vdW-DF-C09 predicts that the (10-10) surface of MgSn2Br6 (P-31m) (18.2 Å film) (remark: doubtful: it includes the strain energy of another functional's geometry) has a surface formation energy of 0.33 J m-2.

DFT-LDA gives the (100) surface of AlSnN2Br (I-4m2) (7.4 Å film) (remark: doubtful: it includes the strain energy of another functional's geometry) a surface formation energy of 0.88 J m-2.